We ran PBE on orthorhombic La3V4O12 (Pmmm, no. 47) (no spin) and found that its states at Fermi level is 0.429 per eV per atom. When CsFe2(PO4)2 (I-4) is calculated with r2SCAN, the states at Fermi level is 0.769 per eV per atom. When Na2Rh3PdB4 (C222) is calculated with r2SCAN, the states at Fermi level is 0.19 per eV per atom. We ran r2SCAN on orthorhombic Hf2Ni2Sn (Pmn21, no. 31) and found that its states at Fermi level is 0.276 per eV per atom. We ran r2SCAN on monoclinic Na11Pt2Au7 (Cm, no. 8) and found that its states at Fermi level is 0.25 per eV per atom. We ran r2SCAN on tetragonal MgAgSb (P4/nmm, no. 129) and found that its states at Fermi level is 0.292 per eV per atom. We ran r2SCAN on MnSbO4 (I41md) and found that its states at Fermi level is 0.123 per eV per atom. We ran r2SCAN on orthorhombic CaNiGe (Pnma, no. 62) and found that its states at Fermi level is 0.633 per eV per atom. When orthorhombic SrPdGe (Pnma, no. 62) is calculated with r2SCAN, the states at Fermi level is 0.545 per eV per atom. We ran r2SCAN on tetragonal Mn4Si (I4/m, no. 87) and found that its states at Fermi level is 0.482 per eV per atom. When hexagonal PdBi (P63/mmc, no. 194) is calculated with r2SCAN, the states at Fermi level is 0.43 per eV per atom. We ran r2SCAN on Ag2BaSnTe4 (I222) and found that its states at Fermi level is 0.021 per eV per atom.